Simulation summary

With DD-PBE0 on HSE06 geometries, we obtain for Si on N's site next to a vacancy of N in beta-Si3N4 (P63/m) (charge +1, spin 1/2, on the N site with 3 Si at a mean 1.73 Å and the N site with 3 Si at a mean 1.74 Å, about C1 symmetry, nucleus: N with 3 Si at 1.74 to 1.79 Å, 4.32 Å from the atom with the most spin) an isotropic ¹⁴N hyperfine coupling a of 20.8 MHz, an axial ¹⁴N hyperfine coupling b (A∥ = a + 2b) of 2.10 MHz, a quadrupole coupling eQVzz/h of ¹⁴N of -2.38 MHz and a net spin on the atom (in its Voronoi cell) of 0.042 electrons.
Calculations on the point defect N_Ga in α-GaN (charge +3, spin 1/2, about Cs symmetry, nucleus: N with 4 Ga at 1.93 to 1.96 Å, 2.98 Å from the atom with the most spin, mean of 2 alike) with DD-PBE0 on HSE06 geometries yield an isotropic ¹⁴N hyperfine coupling a of 3.89 MHz, an axial ¹⁴N hyperfine coupling b (A∥ = a + 2b) of 2.54 MHz, a quadrupole coupling eQVzz/h of ¹⁴N of 0.19 MHz and a net spin on the atom (in its Voronoi cell) of 0.045 electrons.
With DD-PBE0 on HSE06 geometries, we obtain for a N_i-H_i pair in w-AlN (charge -1, spin 1/2, about Cs symmetry, nucleus: N with 4 Al at 1.82 to 2.00 Å, 2.34 Å from the atom with the most spin) (remark: this charge is never the stable one) an isotropic ¹⁴N hyperfine coupling a of 27.9 MHz, an axial ¹⁴N hyperfine coupling b (A∥ = a + 2b) of 5.92 MHz, a quadrupole coupling eQVzz/h of ¹⁴N of 0.64 MHz and a net spin on the atom (in its Voronoi cell) of 0.114 electrons.
With DD-PBE0 on HSE06 geometries, we obtain for the point defect Al_Si in sinoite (Si2N2O) (charge +1, spin 1, about C1 symmetry, nucleus: N with 2 Si at 1.69 to 1.71 Å and 1 Al at 1.79 Å, 2.9 Å from the atom with the most spin) an isotropic ¹⁴N hyperfine coupling a of 3.37 MHz, an axial ¹⁴N hyperfine coupling b (A∥ = a + 2b) of 1.51 MHz, a quadrupole coupling eQVzz/h of ¹⁴N of -1.35 MHz and a net spin on the atom (in its Voronoi cell) of 0.059 electrons.